First-principles data

## OH/H-terminated Si(100)-(2×1) (one of each per dimer, all OH on the same side of the dimer row), reaction O-H* + Zr(NMe2)4 → O-Zr(NMe2)3* + HNMe2 (first ligand exchange), cell area 1.18 nm²
HSE06-D3(BJ)//r²SCAN+rVV10 with a ωB97M-V cluster correction results
remark: not checked against measurements; other bonds change too
net energy change from isolated reactants to isolated products: -1.75 eV
reaction energy from isolated reactants to adsorbed products (before desorption): -2.98 eV
energy change on desorption of the product molecule (adsorbed → gas): 1.24 eV

## reaction Mo((CH<sub>3</sub>)<sub>3</sub>CN)2(N(CH<sub>3</sub>)<sub>2</sub>)2* → Mo((CH<sub>3</sub>)<sub>3</sub>CN)2(CH<sub>3</sub>NCH<sub>2</sub>)(N(CH<sub>3</sub>)<sub>2</sub>)* + H* on Mo(110) precovered with 4.6 CN per nm², supercell area of 1.75 nm²
optB88-vdW//rev-vdW-DF2 results
remark: this method puts whole depositions too far uphill; the surface itself rearranges; the layer rearranges into a higher form than its reference, and a lower one may exist
reaction energy for separately adsorbed reactants and products: -0.42 eV